According to r²SCAN+rVV10, the reaction AlMe3 → AlMe2* + Me* (dissociative adsorption) on bare Cu(110) facet (1.08 nm² surface cell) (remark: not checked against measurements) has an E<sub>ads</sub> before reaction (negative = bound) of -1.88 eV and a reaction energy from separated reactants to product of -1.80 eV. According to rev-vdW-DF2, the band of the O-H stretch of hydrogen-bonded OH bonded to two Al (the lower in wavenumber of 2 such; 3 modes per cell) at the reacting site before the step O-SiMe3* + ZnEt2 → O-ZnEt* + SiMe3Et (earlier: SiMe3(NMe2) binds at O-H and loses NMe2 as HNMe2) on α-Al<sub>2</sub>O<sub>3</sub>(0001) (hydroxylated, bridging OH: 15.3 nm⁻²) (cell area 1.4 nm²) has a mean length of the bonds involved in the stretch of 0.985 Å.